* In₂GaAs₃ (I-4m2, no. 119), (100)-oriented surface, d_slab = 8.4 Å: DFT-PBEsol EA 4.04 eV
* PbSiCTe (R3m, no. 160), sheet, 2-layer slab: HSE06@PBE (remark: doubtful) EA 3.70 eV
* beta-NaFeO2-type ZnGeN₂, (100)-oriented surface, d_slab = 5.4 Å: HSE06@PBE EA 3.74 eV
* theta-Al₂O₃ (C2/m, no. 12), (001)-oriented surface, d_slab = 11.0 Å: DFT (LDA) EA 4.29 eV; vs experiment: Al2O3 (phase not stated): electron affinity = 1.35 eV
* AlCl₃, sheet, +1% in-plane biaxial strain: DFT (LDA) EA 2.22 eV
* cubic HgTe (F-43m, no. 216), (110)-oriented surface, d_slab = 6.9 Å: DFT-PBE EA 4.07 eV; vs experiment: HgTe (F-43m): electron affinity = 5.5 eV
* rosiaite-type PbSb₂O₆, (11-20)-oriented surface, d_slab = 5.4 Å: HSE06@PBE EA 4.11 eV
* In₂GaSe₂S (Cm, no. 8), sheet, layer number N = 1: PBE+D3 (remark: doubtful) EA 4.23 eV